{"formula": "GaAl₂As₂Sb", "sg": "Imm2", "xc": "DFT-PBEsol", "electron effective mass m* [m0]": 0.35}